Calculated properties

| crystal | symmetry | case | theory | remark | top zone-centre optical mode [1/cm] |
|---|---|---|---|---|---|
| Sc₂ZnGeN₄ | Pm | - | DFT (PBEsol) | without LO-TO splitting | 708 |
| TlBiF₆ | R-3 | +1.2% biaxial strain parallel to (10-10) | DFT (r2SCAN) | without LO-TO splitting | 508 |
| HgPbS₂ | Pmc2₁ | - | DFT (PBEsol) | without LO-TO splitting | 295 |
| Ba2SrPbPt2O6 | Cm | -1.6% biaxial strain in the (010) plane | DFT (r2SCAN) | without LO-TO splitting | 570 |
| Y2H2SeS3 | Pm | +0.75% uniaxial strain along [010] | HSE06+D3(BJ) | without LO-TO splitting | 2667 |
| Ag4SnSb | P4mm | - | MACE-MPA-0 (machine-learned potential) | without LO-TO splitting | 128 |
| PdTi | P4/nmm | - | PET-OMat-S (machine-learned potential) | without LO-TO splitting | 242 |
| PdAuTi₆ | Pm-3 | - | EAM (force field) | without LO-TO splitting | 385 |